Computed values

Q: What does r2SCAN+U give for Sr2YMn2AlO7 in Ima2, No. 46?
A: The valence-band separation Ev1 − Ev2 within the VBM spin channel is 0.00 eV.

Task: estimate the r2SCAN result for LiAcCd2O4 in Cmcm.
Answer: distance to the convex hull 33 meV per atom, E_coh per atom 4.42 eV atom⁻¹, theoretical density 8.07 g/cm3 and formation energy per atom including spin-orbit coupling -2.090 eV atom⁻¹

Q: What does r2SCAN give for cubic AlP?
A: The dE_g/dP is -19.8 meV/GPa, the calculated bandgap volume deformation potential αV is 1.79 eV, the calculated aV (lowest direct gap) is -9.16 eV and the B is 90.4 GPa.
Measurements on it find a bulk modulus of 95 GPa.

Q: What does r2SCAN give for Ca2Ag3F7 in Cmc21?
A: The 4d orbital population per Ag atom (occupied states) is 9.9, the occupied Ag 4d band center relative to the valence band maximum is -1.04 eV, the 2p orbital population per F atom (occupied states) is 5.8 and the occupied F 2p band center relative to the valence band maximum is -3.61 eV.